C15 ZrCo2 (Fd-3m), -1.6% uniaxial strain along [001] | DFT-PBEsol | ρ_ab (phonon-limited, 300 K): 41.91 μΩ·cm | ρ_c (phonon-limited, 300 K): 42.83 μΩ·cm | λ_e-ph: 0.515 | electronic MFP λ_e (T = 300 K): 2.218 nm
monoclinic InGa2BSb4 (Pm) | DFT-PBEsol | frequency of the lowest Γ-point optical mode (negative values denote imaginary frequencies): 27.43 1/cm
tetragonal MnPt5 (P4/mmm) | DFT-r2SCAN (remark: not the ground state) | heat of formation: -0.25 eV per atom
monoclinic Cs2TiCl4Br2 (C2/m) | vdW-DF2 (remark: doubtful) | conduction-band effective mass: 3.35 m0